Simulation summary

| formula | method | shortest C–Rh bond length between adsorbate and surface [Å] | shortest O–Rh bond length between adsorbate and surface [Å] | r_max(C–C), adsorbate-internal bonds [Å] | length of the longest C-O bond within the adsorbed species [Å] |
|---|---|---|---|---|---|
| CH₃C(O)CHC(CH₂)O adsorbed on the Rh(211) surface | rev-vdW-DF2 | 2.14 | 2.03 | 1.50 | 1.33 |